* α-cristobalite SiO2(101) with 4.9 single silanols per nm², C atom (in C6H20N4Ta; bonded to 3 H and N; one of 6 alike) of the adsorbed product of the step O-Ta(NMe2)4* + NH3 → O-Ta(NH2)(NMe2)3* + HNMe2 (earlier: Ta(NMe2)5 binds at O-H and loses NMe2 as HNMe2), coverage 0.61 per nm²: HSE06 ΔSCF on r2SCAN+rVV10 geometries (remark: its lab check passed, but had no case like this; the product may have lower forms) EB(C 1s) (adsorbate-free surface E_vac = 0, calibrated to one experimental line) 291.43 eV
* hydrogen-passivated Si(100)-2×1 surface with a single H on every dimer atom, C atom (in C5H5Ni; bonded to H, 2 C and Ni; one of 5 alike) of the adsorbed product of the step Si-H* + NiCp2 → Si-Ni(C5H5)* + CpH, coverage 0.85 × 10¹⁴ cm⁻²: HSE06 ΔSCF on r2SCAN+rVV10 geometries (remark: its lab check passed, but had no case like this; the product may have lower forms; less sure, as electrons probably drifted into a level that the hole pulls down) EB(C 1s) (adsorbate-free surface E_vac = 0, calibrated to one experimental line) 289.24 eV
* amorphous HfO₂ with 6.7 OH groups/nm², C atom (in C8H24N4Ta; bonded to 3 H and N; one of 8 alike) of the adsorbed product of the step O-H* + Ta(NMe2)5 → O-Ta(NMe2)4* + HNMe2, coverage 0.84 × 10¹⁴ cm⁻²: r2SCAN ΔSCF on r2SCAN+rVV10 geometries (remark: its lab check passed, but had no case like this; one small patch, and a learned potential made the glass; the product may have lower forms) EB(C 1s) (adsorbate-free surface E_vac = 0, calibrated to one experimental line) 290.41 eV
* Ru(0001), with a quarter layer of O in hcp hollows (2×2), C atom (bonded to 3 F, and to Ru of the surface) of intact adsorbed CF3, coverage 0.99 per nm²: r2SCAN ΔSCF on r2SCAN+rVV10 geometries (remark: its lab check passed, but had no case like this) C 1s core-level binding energy (CLBE, Fermi-level reference, aligned to one measured peak) 288.96 eV
* Si₀.₅Ge₀.₅(100) surface with OH bound to the Si atom and H to the Ge atom of each dimer, on alternating sides of the row, C atom (in C4H10Al; bonded to 3 H and C; one of 2 alike) of reacted AlEt3 (split into C4H11AlO (with OH from the slab, with no bond to the surface) and C2H5 (on Si)), coverage 0.82 × 10¹⁴ cm⁻²: HSE06 ΔSCF on r2SCAN+rVV10 geometries (remark: its lab check passed, but had no case like this; one random arrangement of the alloy; other products may be lower) EB(C 1s) (adsorbate-free surface E_vac = 0, calibrated to one experimental line) 289.41 eV
* Mo(110) (clean surface), C atom (bonded to H, 2 C and Ru, and to Mo of the surface) of intact adsorbed Ru(EtCp)2, coverage 0.89 × 10¹⁴ cm⁻²: RPBE ΔSCF on r2SCAN+rVV10 geometries (remark: its lab check passed, but had no case like this; partly dissociated, with a bond stretched by over 18%) C 1s core-level binding energy (CLBE, Fermi-level reference, aligned to one measured peak) 284.25 eV
* bare (001) surface of C54-TiSi₂, C atom (in CH3O; bonded to 3 H and O) of reacted SiMe3(OMe) (split into C3H9Si (on Si and Ti) and CH3O (on Ti)), coverage 0.64 × 10¹⁴ cm⁻²: PBEsol ΔSCF on r2SCAN+rVV10 geometries (remark: its lab check passed, but had no case like this; the thin slab distorts; the surface is metastable, as it has a lower form; other products may be lower) C 1s core-level binding energy (CLBE, Fermi-level reference, aligned to one measured peak) 286.53 eV
* bare (1̄11) surface of monoclinic ZrO₂, C atom (bonded to 3 H and C) of intact adsorbed BuSH, coverage 0.75 × 10¹⁴ cm⁻²: r2SCAN ΔSCF on r2SCAN+rVV10 geometries (remark: its lab check passed, but had no case like this; at best metastable, as a reacted form is lower) EB(C 1s) (adsorbate-free surface E_vac = 0, calibrated to one experimental line) 289.71 eV
* bare Co(0001), C atom (in CO; bonded to O, and to Co of the surface; one of 2 alike) of the adsorbed product of the step Co(C5H5)(CO)* → Co(C5H5)* + CO* (earlier: CoCp(CO)2 dissociates at its bond to CO), coverage 1.19 per nm²: PBEsol ΔSCF on r2SCAN+rVV10 geometries (remark: its lab check passed, but had no case like this; the product may have lower forms) C 1s core-level binding energy (CLBE, Fermi-level reference, aligned to one measured peak) 285.82 eV
* amorphous Al₂O₃ with 7.2 OH groups/nm², C atom (in a molecule with no bond to the surface; bonded to H, 2 C and Ru; C-C 1.44 to 1.52 Å, C-Ru 2.15 Å; one of 4 alike) of intact adsorbed (benzene)(1,3-cyclohexadiene)ruthenium, coverage 0.90 × 10¹⁴ cm⁻²: HSE06 ΔSCF on r2SCAN+rVV10 geometries (remark: its lab check passed, but had no case like this; one small patch, and a learned potential made the glass; the surface is metastable, as it has a lower form) EB(C 1s) (adsorbate-free surface E_vac = 0, calibrated to one experimental line) 288.59 eV
* Cu(100) (clean surface), C atom (bonded to 3 C) of intact adsorbed Ru(EtCp)2, coverage 0.99 × 10¹⁴ cm⁻²: r2SCAN ΔSCF on r2SCAN+rVV10 geometries (remark: its lab check passed, but had no case like this; partly dissociated, with a bond stretched by over 18%) C 1s core-level binding energy (CLBE, Fermi-level reference, aligned to one measured peak) 284.53 eV
* bare 4H-polytype SiC(112̄0), C atom (bonded to H and 2 C, and to Si of the surface; one of 2 alike) of intact adsorbed aniline, coverage 0.93 × 10¹⁴ cm⁻²: HSE06 ΔSCF on r2SCAN+rVV10 geometries EB(C 1s) (adsorbate-free surface E_vac = 0, calibrated to one experimental line) 289.47 eV, XPS chemical shift of C 1s from the substrate component 1.58 eV
* bare (0001) face of beta-Si₃N₄, C atom (in C2H6N; bonded to 3 H and N; 2.3 Å above the adsorbate-free surface's top heavy atom) of reacted Ti(NMe2)4 (split into C6H18N3Ti (on N and Si) and C2H6N (on Si)), coverage 0.67 × 10¹⁴ cm⁻²: r2SCAN ΔSCF on r2SCAN+rVV10 geometries (remark: its lab check passed, but had no case like this; the surface is metastable, as it has a lower form; other products may be lower) EB(C 1s) (adsorbate-free surface E_vac = 0, calibrated to one experimental line) 291.00 eV
* clean AlN(101̄0) surface, C atom (bonded to 3 H and Si; one of 6 alike) of intact adsorbed SiMe3(NHSiMe3), coverage 0.59 × 10¹⁴ cm⁻²: r2SCAN ΔSCF on r2SCAN+rVV10 geometries (remark: its lab check passed, but had no case like this; at best metastable, as a reacted form is lower) EB(C 1s) (adsorbate-free surface E_vac = 0, calibrated to one experimental line) 290.14 eV
* W(110) (clean surface), C atom (bonded to H and 2 C, and to W of the surface; one of 2 alike) of intact adsorbed benzotriazole, coverage 0.88 × 10¹⁴ cm⁻²: PBEsol ΔSCF on r2SCAN+rVV10 geometries (remark: its lab check passed, but had no case like this) C 1s core-level binding energy (CLBE, Fermi-level reference, aligned to one measured peak) 284.17 eV
* hydroxylated anatase TiO2(001), with 4.7 terminal OH per nm², C atom (in C4H10AlO; bonded to H, O and 2 C) of the adsorbed product of the step O-H* + AlMe2(OiPr) → O-AlMe(OiPr)* + CH4, coverage 0.78 per nm²: PBEsol ΔSCF on r2SCAN+rVV10 geometries (remark: its lab check passed, but had no case like this; the real surface's full reconstruction is left out; the product may have lower forms) EB(C 1s) (adsorbate-free surface E_vac = 0, calibrated to one experimental line) 291.67 eV
* HfO2/SiO2 on Si0.75Ge0.25(001) strained to Si, added C atom (bonded to 3 H at 1.08 to 1.09 Å and 1 Si at 1.86 Å; 0.3 Å into the amorphous SiO2 from the Si0.75Ge0.25/SiO2 interface at the channel's upper face) at a Si dangling bond (backed by one Ge, one O and one Si) with added CH3 (charge 0; 0.2 Å into the amorphous SiO2 from the Si0.75Ge0.25/SiO2 interface at the channel's upper face) in a stack: HSE06 ΔSCF (remark: atoms' shifts narrowly missed their lab check; one small model of the interface; the alloy is an ordered stand-in) C 1s BE referenced to the Si₀.₇₅Ge₀.₂₅ VBM (calibrated to a single experimental peak) 283.29 eV
* Ta(110) (clean surface), C atom (in C14H17Ru; bonded to H and 2 C, and to 3 Ta of the surface) of reacted Ru(EtCp)2 (split into C14H17Ru (on Ta) and H (on Ta)), coverage 0.81 × 10¹⁴ cm⁻²: RPBE ΔSCF on r2SCAN+rVV10 geometries (remark: its lab check passed, but had no case like this; other products may be lower) C 1s core-level binding energy (CLBE, Fermi-level reference, aligned to one measured peak) 284.57 eV
* bare Al(111), C atom (in C4H10Ga; bonded to 2 H, C and Ga; one of 2 alike) of reacted GaEt3 (split into C4H10Ga (on Al) and C2H5 (on Al)), coverage 0.91 per nm²: r2SCAN ΔSCF on r2SCAN+rVV10 geometries (remark: its lab check passed, but had no case like this; other products may be lower) C 1s core-level binding energy (CLBE, Fermi-level reference, aligned to one measured peak) 283.53 eV
* Pt(111) surface with a 1/4 ML (2×2) oxygen overlayer in fcc hollow sites, C atom (in C9H9O3Ru; bonded to 2 H, C and Ru; C-C 1.44 Å, C-Ru 2.21 Å) of the adsorbed product of the step Ru(dmbd)(CO)3 → C9H9O3Ru* + H* (Ru(dmbd)(CO)3 dissociates at a C-H bond of one of the diene's methyls; dmbd = 2,3-dimethylbutadiene), coverage 0.94 × 10¹⁴ cm⁻²: PBEsol ΔSCF on r2SCAN+rVV10 geometries (remark: its lab check passed, but had no case like this; the program warned about the relaxation's electronic state; the product may have lower forms) C 1s core-level binding energy (CLBE, Fermi-level reference, aligned to one measured peak) 283.32 eV
* amorphous Ta2O5 with 4.7 OH per nm², C atom (in C7H12NOZr; bonded to 3 H and N; one of 2 alike) of the adsorbed product of the step O-Zr(C5H5)(NMe2)2* + H2O → O-Zr(C5H5)(NMe2)(OH)* + HNMe2 (earlier: ZrCp(NMe2)3 binds at O-H and loses NMe2 as HNMe2), coverage 0.79 per nm²: r2SCAN ΔSCF on r2SCAN+rVV10 geometries (remark: its lab check passed, but had no case like this; one small patch, and a learned potential made the glass; the surface is metastable, as it has a lower form; the product may have lower forms) EB(C 1s) (adsorbate-free surface E_vac = 0, calibrated to one experimental line) 290.47 eV
* hydroxyl-covered hexagonal La₂O₃(0001) bearing 10.0 OH groups per square nanometer, C atom (in C3H7AlO; bonded to H, O and 2 C) of the adsorbed product of the step O-H* + O-AlMe(OiPr)* → (O)2Al(OiPr)* + CH4 (earlier: AlMe2(OiPr) monomer binds at O-H and loses Me as CH4), coverage 0.83 × 10¹⁴ cm⁻²: HSE06 ΔSCF on r2SCAN+rVV10 geometries (remark: its lab check passed, but had no case like this; one of several forms of this termination; the surface is metastable, as it has a lower form; the product may have lower forms; a little less sure, as it converged slowly) EB(C 1s) (adsorbate-free surface E_vac = 0, calibrated to one experimental line) 290.61 eV
* bare Ge(100) p(2×2) surface with tilted dimers, C atom (bonded to 3 H and C; 3.1 Å above the adsorbate-free surface's top heavy atom) of intact adsorbed AlEt3, coverage 0.78 × 10¹⁴ cm⁻²: r2SCAN ΔSCF on r2SCAN+rVV10 geometries (remark: its lab check passed, but had no case like this; at best metastable, as a reacted form is lower) EB(C 1s) (adsorbate-free surface E_vac = 0, calibrated to one experimental line) 288.86 eV
* hydroxylated wurtzite ZnO(0001) surface with 5.6 OH per nm² in bridge sites, C atom (in C4H9O; bonded to O and 3 C) of the adsorbed product of the step OH* + tBuOH → OtBu* + H2O, coverage 0.92 × 10¹⁴ cm⁻²: HSE06 ΔSCF on r2SCAN+rVV10 geometries (remark: the slab has an unscreened polarization field; the slab's own field lowers the top's lines by roughly 0.2 eV against the substrate's; the product may have lower forms) EB(C 1s) (adsorbate-free surface E_vac = 0, calibrated to one experimental line) 290.08 eV
* hydroxylated bixbyite In2O3(111), with 3.4 bridging OH per nm², C atom (in C6H18N3Sn; bonded to 3 H and N; one of 6 alike) of the adsorbed product of the step O-H* + Sn(NMe2)4 → O-Sn(NMe2)3* + HNMe2, coverage 0.56 per nm²: HSE06 ΔSCF on r2SCAN+rVV10 geometries (remark: its lab check passed, but had no case like this; the product may have lower forms) EB(C 1s) (adsorbate-free surface E_vac = 0, calibrated to one experimental line) 290.07 eV
* bare (010) face of beta-Ga₂O₃, C atom (in CH3; bonded to 3 H, and to Ga of the surface) of reacted AlMe2(OiPr) (split into C4H10AlO (on Ga and O) and CH3 (on Ga)), coverage 0.73 × 10¹⁴ cm⁻²: r2SCAN ΔSCF on r2SCAN+rVV10 geometries (remark: its lab check passed, but had no case like this; the surface is metastable, as it has a lower form; other products may be lower) EB(C 1s) (adsorbate-free surface E_vac = 0, calibrated to one experimental line) 289.53 eV